Calculated properties

According to LAK on r²SCAN geometries, an In atom (bonded to 6 O; 3.95 Å from the defect) at interstitial H (charge -1; as a hydroxyl; nearest metals In at 2.3 Å, In at 2.4 Å, In at 2.4 Å, In at 2.8 Å and In at 2.9 Å) in amorphous In-Ga-Zn-O (In:Ga:Zn = 3:1:2) (remark: such values missed their lab check, which had only other elements; a learned potential made the glass; it may ionize in a larger cell; metals trap two of the electrons, and in HSE06 such forms are almost never as stable as charge +1) has a ¹¹⁵In nuclear quadrupole coupling constant (C_Q) of -230 MHz. According to GGA-PBEsol, wurtzite GaN alloyed with Sc at 41.7% of the cation sites ((0001) layer biaxially strained by -3%, one Ga$_{28}$Sc$_{20}$N$_{48}$ quasirandom cell, no configurational averaging) (remark: not checked against measurements) has an ε$_{⊥}$^S (static, E ⊥ c) of 11.12 and an ε$_{∥}$(0) for E ∥ c at fixed strain of 12.73. According to HSE06, Sn on Mo's site in free-standing monolayer 2H-MoS2 (remark: such sites, shapes and spins missed their lab check) has a Bader charge on Sn (q = -1) of 1.68 e, a net magnetic moment from spin at q = -2 of 0.0 Bohr magnetons, a shortest Sn–S bond length, charge state -2 of 2.51 angstrom and a Bader charge on Sn (q = -2) of 1.70 e. At the rev-vdW-DF2//r²SCAN+rVV10 level, benzaldehyde adsorbed on β-Si3N4(0001) with 6.0 NH2 and 6.0 NH per nm² (coverage 0.67 per nm², intact) (remark: not checked against measurements) shows an E$_{ad}$ (negative values indicate attraction to the surface) of -0.47 eV. At the HSE06 level, a Si dangling bond (backed by three Si, a model of the Pb1 centre) with added H near the interface of nitrided SiO$_{2}$ on Si(001) (located in Si, interface 2 at a distance of 0.6 Å) (remark: one site in one model; a lower structure may be missing; this method missed its lab check) shows an E(products) − E(reactants) for passivation by atom exchange with molecular H$_{2}$, with ε$_{F}$ at silicon midgap of -1.24 eV. According to r²SCAN + T-matrix and Boltzmann transport, a Ga dopant on a B site (GaB) in cubic boron nitride (neutral defects at 1e20 cm⁻³) (remark: this method missed its lab check) has a mean phonon-defect scattering rate at 3 THz (force-constant perturbation only) of 0.041 ns⁻¹, a mean phonon-defect scattering rate at 4 THz (force-constant perturbation only) of 0.14 ns⁻¹, a mean phonon-defect scattering rate at 6 THz (force-constant perturbation only) of 0.83 ns⁻¹, a mean phonon-defect scattering rate at 8 THz (force-constant perturbation only) of 3.6 ns⁻¹, a mean phonon-defect scattering rate at 12 THz (force-constant perturbation only) of 47 ns⁻¹ and a mean phonon-defect scattering rate at 16 THz (force-constant perturbation only) of 100 ns⁻¹. According to RPBE on rescaled r²SCAN geometries, a free-standing 0.88 nm thick (100) film of CoSi in P213 (16 atomic layers, both faces Co/Si-terminated and cut 0.87 Å above the next Co/Si layer, 300 K, current along the more conductive in-plane <100> axis) (remark: not checked against measurements; functionals differ widely on its moments) has a G$_{ball}$/W of 4.08 G₀/nm, an area-normalized ballistic conductance of 0.355 ×10¹⁵ S/m², a ratio of ballistic conductance per cross-sectional area to that of the bulk of 4.71, an electrical conductivity normalized to the bulk value for the same constant relaxation time of 3.78 and a fraction of the ballistic conductance carried by the more conductive spin channel of 58 %. At the transition-state theory on r²SCAN+rVV10 level, tricarbonyl(trimethylenemethane)ruthenium adsorbed on a full inhibitor layer of trimethoxy(propyl)silane (bound by Si(nPr)(OMe)3 → SiC5H13O2* + CH3O*; 1.3 per nm²), less one molecule per cell, on bare C54-TiSi2(001) (1.57 nm² cell, gas at 10 Pa) (remark: not checked against measurements; the slab has a lower form; with estimated vibrations) shows a log10 θ$_{eq}$ of the intact molecule at 250 °C, neglecting reactions of 0.0.